DFT results

We ran WC on Cr3Au (space group Pm-3n) and found that its average DOS within approximately ±0.4 eV of the Fermi level is 1.177 states/eV per atom.
When Pt2Mo-type Ni2Mo (space group Immm, orthorhombic) is calculated with HSE06, the θD from elastic constants is 483.7 K.
We ran PBEsol on YSiGe (space group P6/mmm, hexagonal) (superlattice, 3/3 stacking) and found that its E_form is -0.56 eV atom⁻¹.
When PtPdTm2Sb2 (space group P-4m2, tetragonal) (superlattice, 1/1 stacking) is calculated with MACE-MPA-0 (machine-learned potential), the E_form is -1.16 eV atom⁻¹.
When Au2PdSe (space group Cmcm, orthorhombic) is calculated with SCAN+rVV10 (remark: doubtful: it includes the strain energy of another functional's geometry), the E_form is 0.01 eV atom⁻¹.
We ran r2SCAN+rVV10 on InPdAu3 (space group P3m1, trigonal) and found that its average DOS within approximately ±0.4 eV of the Fermi level is 0.330 states/eV per atom.
When CsRbHfF4Br2 (space group Cm) (1 + 1 superlattice) is calculated with r²SCAN (remark: doubtful), the harmonic average of the effective mass of holes over crystal directions is 4.190 m_0.
We ran PBEsol on Zr2Ge (space group I4/mcm, tetragonal) and found that its mean atomic volume is 19.4 Å³/atom.